B2GP-PLYP-D3(BJ)//ωB97X-D3(BJ) gives gaseous NiH(iPr-amd)⁺ (quartet, cation of: (N,N'-diisopropylacetamidinato)hydridonickel) (remark: the doublet is spin-contaminated, so the true gap may differ much; a ground state's spin is unsure) an electronic energy of the doublet relative to the quartet of 0.29 eV. B2GP-PLYP-D3(BJ)//ωB97X-D3(BJ) predicts that gaseous Fe(cod)⁻ (quartet, anion of: (1,5-cyclooctadiene)iron) (remark: the doublet is spin-contaminated, so the true gap may differ much; a ground state's spin is unsure; more diffuse functions might bind the anion more) has an electronic energy of the doublet relative to the quartet of 0.09 eV.